Computed values

* F-covered AlN(0001) (3 F per 4 topmost Al), surface Al atom (bonded to F and 3 N; 1.7 Å below the adsorbate-free surface's top heavy atom) beside intact adsorbed SiH4, surface coverage 1.00 nm⁻²: r2SCAN ΔSCF on r2SCAN+rVV10 geometries (remark: its lab check passed, but had no case like this; the slab has an unscreened polarization field; a bond of the surface opens) final-state relaxation term in BE(Al 2p3/2) − BE(substrate Al 2p3/2) 0.42 eV